Crystal	Symmetry	Functional	Remark	Excess enthalpy over a mechanical mixture of Imm2 Mo2VReTe8 and Imm2 W2VReTe8 [meV atom⁻¹]
MoWVReTe8	#8	HSE06	doubtful: it includes the strain energy of another functional's geometry	-0.647